First-principles data

intermediate of the gas-phase ligand exchange Ti(N(CH3)2)4 + AlH3 → TiH(N(CH3)2)3 + AlH2(N(CH3)2), in the singlet state, with the new bonds and those yet to be cleaved
functional: ωB97X-D3(BJ)
distance between the Al and N atoms that become bonded in the reaction: 1.92 Å
Mayer bond order (MBO) of the Al–N bond created during the reaction: 0.64

gaseous Al(dmap)I2, dmap: 1-dimethylamino-2-propoxide
functional: PBE0-D3(BJ)
Al-N bond length (central atom to ligand): 2.024 Å
Al-O bond length (central atom to ligand): 1.725 Å
shortest Al-I distance from center to ligand: 2.497 Å
d_max(Al-I), central Al to ligand I: 2.514 Å
IAO charge on the central Al: 0.80 e
net Bader charge on the Al center: 2.36 e

TS1 for Al-N cleavage of Al(OH)2(H2O)-NHAl(OH)2(H2O) (AlN cluster model) by HF + H3O⁺ in aqueous solution, 3 further explicit waters, etchant at 1 mol/L, its parts already together, a path on which the metal first binds the new group; at this point: Al-F forms and H transfer
functional: B3LYP-D4/C-PCM
length of the Al–N bond to the leaving group: 1.907 Å
imag. freq. (abs. value): 139 cm⁻¹
Al···F distance for the bond being formed: 2.469 Å
angle θ between the incipient bond and the bond to the leaving group (LG): 78 °

the intermediate in the aqueous cleavage of the Al-N bond of Al(OH)2(H2O)-NHAl(OH)2(H2O) (a cluster model of AlN) by NH2OH (by its O), 3 further explicit waters, etchant at 1 mol/L, a path on which the metal first binds the new group; at this point: with the bond whole and a new group other than water on the metal
functional: B3LYP-D4/C-PCM
length of the Al–N bond to the leaving group: 1.949 Å

product complex of the gas-phase ligand exchange Al(N(CH3)2)3 + AlH3 → AlH(N(CH3)2)2 + AlH2(N(CH3)2), S = 0
functional: ωB97X-D3(BJ)
distance between the Al and N atoms that become bonded in the reaction: 1.95 Å
Mayer bond order (MBO) of the Al–N bond created during the reaction: 0.65

second transition state in the aqueous cleavage of the Al-N bond of [Al(OH)3-NH2]⁻ (a cluster model of AlN in an alkali) by H2O2 (keeping its O-O bond), 3 further explicit waters, etchant at 1 mol/L, a path on which the metal first binds the new group; at this point: Al-N breaks
functional: B3LYP-D4/C-PCM
length of the Al–N bond to the leaving group: 3.088 Å
imag. freq. (abs. value): 124 cm⁻¹

the product complex of the gas-phase ligand exchange SiH(N(CH3)2)3 + AlH3 → SiH2(N(CH3)2)2 + AlH2(N(CH3)2), singlet
functional: ωB97X-D3(BJ)
distance between the Al and N atoms that become bonded in the reaction: 1.89 Å
Mayer bond order (MBO) of the Al–N bond created during the reaction: 0.74

gas-phase reaction Al(CH3CH(CH3)O)(CH3)2 + Si(NH2)(OSiH3)3 → Al(NHSi(OSiH3)3)(CH3CH(CH3)O)(CH3) + CH4, second reactant: a molecular model of an amino group on oxide; surface modeled: silicon oxynitride
functional: ωB97X-D3(BJ)
remark: the new group bends back onto the metal, which a surface may not allow
length of the newly formed Al–N bond in the first product: 1.86 Å
Mayer bond order (MBO) of the newly formed Al–N bond in the first product: 0.85
charge on Al in the first product from Hirshfeld population analysis: 0.53 e

second transition state in the aqueous cleavage of the Al-N bond of [Al(OH)3-NH2]⁻ (a cluster model of AlN in an alkali) by HF, 3 further explicit waters, etchant at 1 mol/L, a path on which the metal first binds the new group; at this point: Al-N breaks
functional: B3LYP-D4/C-PCM
length of the Al–N bond to the leaving group: 3.103 Å
imag. freq. (abs. value): 123 cm⁻¹

gaseous Al(hmds)3, hmds: bis(trimethylsilyl)amido
functional: PBE0-D3(BJ)
Al-N bond length (central atom to ligand): 1.808 Å
intrinsic atomic orbital charge on the central Al: 1.19 e
q_Bader(Al), central atom: 2.45 e

intermediate of the gas-phase ligand exchange Ru(Me-amd)2(CO)2 + Al(CH3)3 → Ru(Me-amd)(CH3)(CO)2 + Al(Me-amd)(CH3)2, singlet, with both the old and the new bonds; Me-amd: N,N'-dimethylacetamidinate
functional: ωB97X-D3(BJ)
distance between the Al and N atoms that become bonded in the reaction: 1.88 Å
Mayer bond order (MBO) of the Al–N bond created during the reaction: 0.82

gas-phase ligand-exchange reaction AlF3 + SiH3N(CH3)2 → Al(N(CH3)2)F2 + SiH3F
functional: ωB97X-D3(BJ)
length of the newly formed Al–N bond in the first product: 1.75 Å
Mayer bond order (MBO) of the newly formed Al–N bond in the first product: 1.23
charge on Al in the first product from Hirshfeld population analysis: 0.73 e
Si-F bond length in the second product (bond formed by the reaction): 1.61 Å
Mayer's bond order for the new silicon-fluorine bond in the second-listed product: 1.06
partial atomic charge of silicon in the second product (Hirshfeld method): 0.43 e

Cu (space group Fm-3m, cubic), substitutional-interstitial Al-N pair (Al on the Cu site), 108 atoms in the defect-free supercell
functional: r²SCAN
Al–N separation in the most stable configuration found: 1.85 Å

the third transition state in the aqueous cleavage of the Al-N bond of Al(OH)2(H2O)-NHAl(OH)2(H2O) (a cluster model of AlN) by HF2⁻, 3 further explicit waters, etchant at 1 mol/L, a path on which the metal first binds the new group; at this point: Al-N breaks
functional: B3LYP-D4/C-PCM
length of the Al–N bond to the leaving group: 3.075 Å
imag. freq. (abs. value): 91 cm⁻¹

gas-phase ligand exchange Al(N(CH3)2)3 + AlH3 → AlH(N(CH3)2)2 + AlH2(N(CH3)2)
functional: ωB97X-D3(BJ)
length of the reacting Al–N bond in the first reactant: 1.78 Å
MBO(Al–N) for the reacting bond in the first reactant: 1.11
Hirshfeld charge of Al in the first reactant: 0.58 e
internuclear distance of the reacting Al–H bond in the second reactant: 1.59 Å
Al–H Mayer bond order in the second reactant (reacting bond): 0.95
Hirshfeld charge on Al in the second reactant: 0.49 e

gas-phase ligand exchange AlCl3 + Al(N(CH3)2)3 → Al(N(CH3)2)Cl2 + Al(N(CH3)2)2Cl
functional: ωB97X-D3(BJ)
length of the newly formed Al–N bond in the first product: 1.75 Å
Mayer bond order (MBO) of the newly formed Al–N bond in the first product: 1.25
charge on Al in the first product from Hirshfeld population analysis: 0.55 e
Al-Cl bond length in the second product (bond formed by the reaction): 2.10 Å
Mayer's bond order for the new aluminum-chlorine bond in the second-listed product: 1.13
partial atomic charge of aluminum in the second product (Hirshfeld method): 0.57 e